With r2SCAN+rVV10, we obtain for the reaction GeH3SiH3(g) + H* → SiH3* + GeH4(g) (exchange with a surface group; the two bonds swap partners) at a surface Ge atom next to Ge on H/Si(001)-(2×1) surface (2.36 nm² cell) a zero-point energy correction to the activation barrier from the adsorbed state of -0.07 eV, a zero-point vibrational energy (ZPVE) correction to the transition state energy with respect to the isolated reactants of -0.04 eV, a ZPE(adsorbed pre-reaction complex) − ZPE(separated reactants) of 0.03 eV and a zero-point energy correction to the reaction energy (separated reactants to separated products) of -0.01 eV.